Computed values

pristine Cu(100), surface Cu atom (bonded to 8 Cu, and to C of the adsorbate; 0.1 Å above the adsorbate-free surface's top heavy atom; one of 3 alike) beside the adsorbed product of the step CoCp(CO)2 → Co(C5H5)(CO)* + CO*, coverage 0.99 per nm² | r2SCAN ΔSCF on r2SCAN+rVV10 geometries (remark: its lab check passed, but had no case like this; the product may have lower forms) | core-level Cu 2p3/2 binding energy (from the Fermi level, calibrated to one measured line) 932.87 eV | core-level Cu 2p3/2 binding-energy shift (relative to the substrate's own line) 0.07 eV | initial-state part of the Cu 2p3/2 shift (relative to the substrate's own line) 0.04 eV | final-state (screening) part of the Cu 2p3/2 shift (relative to the substrate's own line) 0.03 eV